HSE06 predicts that the (11-20) surface of V2SnO6 (P-31m) (4.9 Å film) has a net magnetic moment μ of 0.00 μ_B/atom. r2SCAN gives sigma-Ni₂P₂O₇ (010) (14.7 Å thick film) (remark: not the ground state) a net magnetic moment μ of 0.36 μ_B/atom. PBEsol gives Na₂TaVSe₄ (112̄0) (P6̄m2, #187) (8.6 Å thick film) (remark: doubtful) a net magnetic moment μ of 0.01 μ_B/atom. PBEsol predicts that RuTlF₆ (112̄0) (R3̄m, #166) (7.7 Å thick film) has a net magnetic moment μ of 0.38 μ_B/atom. HISS predicts that a (001) surface slab of VSiO₃ (thickness ≈ 10 Å, indices referred to the ordered cell, Se substituted for the outermost O) has a net magnetic moment μ of 0.50 μ_B/atom. r2SCAN predicts that Fe3B4 (Immm) has a net magnetic moment μ of 0.67 μ_B/atom. PBEsol gives FeCoPt₂O₆ (Cmmm, #65) a net magnetic moment μ of 0.50 μ_B/atom. HSE06 predicts that Ca₃RuFe₂O₉ (P3̄m1, #164) has a net magnetic moment μ of 0.80 μ_B/atom.